When Sc2NiAs (space group Amm2) (-3% biaxial strain in the (001) plane) is calculated with PET-OMat-S (machine-learned potential), the lowest Γ-point phonon frequency excluding acoustic modes (imaginary reported as negative) is 127.7 cm-1.

When tetragonal Cs2AgCl7 (space group I4/mmm) (ε_[001] = +2.4%, uniaxial) is calculated with PBEsol, the lowest Γ-point phonon frequency excluding acoustic modes (imaginary reported as negative) is 33.43 cm-1.

When cubic Sc3FeO (space group Pm-3m) (biaxially strained by -1.5% in the (111) plane) is calculated with PBEsol, the lowest Γ-point phonon frequency excluding acoustic modes (imaginary reported as negative) is 111.9 cm-1.

We ran r²SCAN on monoclinic Na2YBiTe4 (space group P2/m) (+2% (100) biaxial strain, out-of-plane dimension fixed) and found that its lowest Γ-point phonon frequency excluding acoustic modes (imaginary reported as negative) is 38.58 cm-1, its ε∞ (isotropic average) is 8.465 and its direction-averaged n(0) is 2.909.

When trigonal Pt2SiGe3 (space group P3m1) (in the unit cell of Sn2SiGe3) is calculated with r²SCAN (remark: doubtful: a control may not isolate what it is meant to, or may not be quite as described), the lowest Γ-point phonon frequency excluding acoustic modes (imaginary reported as negative) is 27.09 cm-1.

When orthorhombic beryllium silicon nitride (external pressure of 2.5 GPa) is calculated with r²SCAN, the lowest Γ-point phonon frequency excluding acoustic modes (imaginary reported as negative) is 304.2 cm-1, the ε∞ (isotropic average) is 4.264 and the direction-averaged n(0) is 2.065.

We ran PET-OMat-S (machine-learned potential) on tetragonal lithium zinc phosphide (space group P4/nmm) and found that its lowest Γ-point phonon frequency excluding acoustic modes (imaginary reported as negative) is 112.5 cm-1.

When β1-Cu3Al (space group Fm-3m) (ε = +1.5% along [111], all other strain components zero) is calculated with HSE06, the lowest Γ-point phonon frequency excluding acoustic modes (imaginary reported as negative) is 142.2 cm-1.

When alpha-PbO2 (space group Pbcn) is calculated with GAM, the lowest Γ-point phonon frequency excluding acoustic modes (imaginary reported as negative) is 78.67 cm-1.

When Li2Ga (space group Cmcm) (+2% uniaxial strain along [010], other dimensions held) is calculated with r²SCAN, the lowest Γ-point phonon frequency excluding acoustic modes (imaginary reported as negative) is 75.18 cm-1.

We ran r²SCAN on CdHgSeTe (space group Pm) (+1.6% uniaxial strain along [001], other dimensions held) and found that its lowest Γ-point phonon frequency excluding acoustic modes (imaginary reported as negative) is 20.02 cm-1.

We ran r²SCAN on tetragonal Sr5SSe4 (space group I4/mmm) (external pressure of 2 GPa) and found that its lowest Γ-point phonon frequency excluding acoustic modes (imaginary reported as negative) is 43.79 cm-1, its ε∞ (isotropic average) is 4.688, its direction-averaged n(0) is 2.165 and its birefringence (ne − no) is -0.002.